Simulation summary

Within HSE06+D3(BJ), Hf4TiS4Se6 (space group P3m1) is found to have a calculated widest DOS gap near the Fermi level E_F of 0.593 eV and a calculated energy of the lowest unoccupied state relative to the highest occupied state of 0.593 eV.
dialuminum triselenide (Al2Se3) (space group #156) was studied in rVV10, where its calculated widest DOS gap near the Fermi level E_F equals 1.392 eV and its calculated energy of the lowest unoccupied state relative to the highest occupied state equals 1.392 eV. Experimentally, Al2Se3 (wurtzite, P63mc) has a band gap of 3.1 eV (298 K).
Within hybrid DFT (HSE06), a Cs dopant on a K site (Cs_K) in potassium sodium tantalum oxide KNaTa2O6 (space group #225) (1 in 4) is found to have a calculated widest DOS gap near the Fermi level E_F of 3.538 eV and a calculated energy of the lowest unoccupied state relative to the highest occupied state of 3.538 eV.
As substituting for N in ZnGaNO (space group Pca21) (1 in 8) was studied in hybrid DFT (HSE06), where its calculated widest DOS gap near the Fermi level E_F equals 2.087 eV and its calculated energy of the lowest unoccupied state relative to the highest occupied state equals 2.087 eV.
Within DFT (r2SCAN), a S dopant on a Cl site (S_Cl) (12-fold site) in barium strontium chloride Ba2SrCl6 (space group #189) (2.78% S) is found to have a calculated widest DOS gap near the Fermi level E_F of 2.885 eV and a calculated energy of the lowest unoccupied state relative to the highest occupied state of 1.057 eV.
Within DFT (PBEsol), SrCaGe (space group P4/nmm) is found to have a calculated widest DOS gap near the Fermi level E_F of 0.306 eV and a calculated energy of the lowest unoccupied state relative to the highest occupied state of 0.306 eV.
Sr4TiCoO8 (space group Cmmm) was studied in B3LYP, where its calculated widest DOS gap near the Fermi level E_F equals 2.520 eV, its calculated energy of the lowest unoccupied state relative to the highest occupied state equals 2.520 eV and its maximum site-projected spin moment equals 0.913 μ_B.
K substituting for Cs (next to 6 Br) in Cs5AgBr4 (space group I4/mmm) (20% K) was studied in hybrid DFT (HSE06), where its calculated widest DOS gap near the Fermi level E_F equals 1.964 eV and its calculated energy of the lowest unoccupied state relative to the highest occupied state equals 1.964 eV.
Within hybrid DFT (HSE06), P substituting for S (site 1 of 6) in PbCd5S6 (space group Pm) (1 in 12) is found to have a calculated widest DOS gap near the Fermi level E_F of 1.329 eV, a calculated energy of the lowest unoccupied state relative to the highest occupied state of 0.000 eV, a M_tot per cell of 1 μ_B and a maximum site-projected spin moment of 0.130 μ_B.
A neutral He interstitial in CsInF3 (space group R-3) (30-atom cell) was studied in r2SCAN+D3(BJ)-ATM, where its calculated widest DOS gap near the Fermi level E_F equals 3.429 eV and its calculated energy of the lowest unoccupied state relative to the highest occupied state equals 3.429 eV.
Within hybrid DFT (HSE06), a neutral vacancy on the Te sublattice (V_Te) in Cd4Se3Te (space group #115) (32-atom cell) (remark: doubtful) is found to have a calculated widest DOS gap near the Fermi level E_F of 1.597 eV and a calculated energy of the lowest unoccupied state relative to the highest occupied state of 1.597 eV.
Within TASK, a Te dopant on a P site (Te_P) in rubidium gallium phosphide RbGaP (space group #12) (1 in 12) is found to have a calculated widest DOS gap near the Fermi level E_F of 0.956 eV and a calculated energy of the lowest unoccupied state relative to the highest occupied state of 0.000 eV.
Rb5CoTeO2 (space group P4/mmm) was studied in hybrid DFT (HSE06) (remark: doubtful), where its calculated widest DOS gap near the Fermi level E_F equals 1.903 eV.
A neutral vacancy on the Zn sublattice (V_Zn) in magnesium cadmium zinc selenide MgCd2ZnSe4 (space group #111) (32-atom cell) was studied in hybrid DFT (HSE06), where its calculated widest DOS gap near the Fermi level E_F equals 2.114 eV and its calculated energy of the lowest unoccupied state relative to the highest occupied state equals 0.000 eV.
Within sX-LDA, a neutral vacancy on the K sublattice (V_K) in K2TeBr4I2 (space group #87) (36-atom cell) is found to have a calculated widest DOS gap near the Fermi level E_F of 1.953 eV and a maximum site-projected spin moment of 0.063 μ_B.
Within hybrid DFT (HSE06), a Cl dopant on a Br site (Cl_Br) in NaBrF2 (space group #194) (1 in 8) is found to have a calculated widest DOS gap near the Fermi level E_F of 3.144 eV and a calculated energy of the lowest unoccupied state relative to the highest occupied state of 3.144 eV.
Within DFT (PBEsol), a neutral Mg antisite on the Si site (Mg_Si) (site 2 of 3) in Mg3GeSi4N8 (space group #5) (32-atom cell) (remark: doubtful) is found to have a calculated widest DOS gap near the Fermi level E_F of 0.773 eV.
An As dopant on a Se site (As_Se) in HgCu2GeS3Se (space group #8) (1 in 4) was studied in GAM, where its calculated widest DOS gap near the Fermi level E_F equals 0.339 eV and its calculated energy of the lowest unoccupied state relative to the highest occupied state equals 0.000 eV.
Within hybrid DFT (HSE06), a neutral vacancy on the O sublattice (V_O) (site 1 of 3) in CuBa4NaC2O10 (space group #121) (36-atom cell) is found to have a calculated widest DOS gap near the Fermi level E_F of 1.743 eV and a calculated energy of the lowest unoccupied state relative to the highest occupied state of 1.743 eV.
Within hybrid DFT (HSE06), a neutral vacancy on the Te sublattice (V_Te) (site 2 of 2) in mercury zinc telluride HgZnTe2 (space group #21) (24-atom cell) is found to have a calculated widest DOS gap near the Fermi level E_F of 1.287 eV and a calculated energy of the lowest unoccupied state relative to the highest occupied state of 1.287 eV.
Rb2PdN2O4Cl2 (space group Cmce) was studied in DFT (r2SCAN), where its calculated widest DOS gap near the Fermi level E_F equals 1.984 eV and its calculated energy of the lowest unoccupied state relative to the highest occupied state equals 1.984 eV.
A neutral vacancy on the N sublattice (V_N) (site 4 of 8) in indium gallium aluminum nitride In3GaAl4N8 (space group #156) (48-atom cell) was studied in DFT (r2SCAN), where its calculated widest DOS gap near the Fermi level E_F equals 0.352 eV and its calculated energy of the lowest unoccupied state relative to the highest occupied state equals 0.351 eV.
Within vdW-DF3-opt2, a neutral Ga antisite on the Sb site (Ga_Sb) (site 3 of 3) in Al2Ga3P2Sb3 (space group #8) (30-atom cell) is found to have a calculated widest DOS gap near the Fermi level E_F of 0.268 eV and a calculated energy of the lowest unoccupied state relative to the highest occupied state of 0.000 eV.
cadmium hexafluorozirconate (CdZrF6) (space group #225) was studied in DFT-LDA, where its calculated widest DOS gap near the Fermi level E_F equals 5.823 eV and its calculated energy of the lowest unoccupied state relative to the highest occupied state equals 5.823 eV.